In3Al3Mg2 in C222, No. 21 by HSE12 -> V/N 21.0 Å³ per atom
Ba2Sn3O8 in C2/m by PBEsol -> harmonic average of the effective mass of holes over crystal directions 2.098 mₑ, G_H 35.86 GPa, modulus of elasticity (Hill average) 96.39 GPa, polycrystalline Poisson's ratio ν (Hill average) 0.344, polycrystalline longitudinal sound velocity 4.999 km/s
SbAsN6 in R3, +1.5% uniaxial strain along [11-20] by EV93 (remark: doubtful) -> average high-frequency dielectric constant 9.218, polarization-averaged long-wavelength refractive index 3.036
Ag2BaSiS2Te2 in C2, No. 5 by SevenNet-l3i5 (machine-learned potential) (remark: without LO-TO splitting) -> highest Γ-point phonon frequency 511 1/cm
antiperovskite Mn3ZnN in Pm-3m by r²SCAN+SOC -> total magnetic moment per atom 2.06 μ_B/atom
SnZr2S5Se in P3m1, No. 156, under an applied pressure of 2 GPa by r²SCAN+rVV10 -> V/N 22.1 Å³ per atom
SnCuPd2 in I4/mmm, No. 139, (010) in-plane biaxial strain of -1.5% by r2SCAN (remark: without LO-TO splitting) -> highest Γ-point phonon frequency 193 1/cm
L12 Rh3Ti, +3% strain applied along the [111] axis by HSE03 (remark: without LO-TO splitting) -> highest Γ-point phonon frequency 244 1/cm
Cu2GaAlTe2Se2 in C2 by HSE06 -> electron effective mass 0.14 mₑ
Ca2SF2 in P-3m1 by AM05 -> calculated bandgap energy 3.75 eV
InSbTe3 in Cm, No. 8 by PBEsol+D3 -> DOS near E_F (about ±0.4 eV) 0.265 states/eV per atom
RhLaLiSb in F-43m, No. 216 by DD-r²SCANH -> calculated E_g (direct) 1.188 eV